crystal  symmetry  case  functional  remark  E_surf [J m-2]
Ag₄Cu(101) surface  P4/nmm  11.3 Å thick layer  AM05  doubtful: it includes the strain energy of another functional's geometry  1.3